At the CCSD(T)//ωB97X-D3(BJ) level, the gas-phase dissociative ionization e⁻ + SiF3(SH) → SiF2(SH) + F⁺ + 2 e⁻ (remark: not checked against measurements) shows a thermochemical threshold energy at 0 K of 24.25 eV.
At the PBE0-D3(BJ)//ωB97X-D3(BJ) level, the gas-phase dissociative electron attachment e⁻ + InMeF → InMe⁻ + F (remark: not checked against measurements) shows a thermochemical threshold energy at 0 K of 3.40 eV.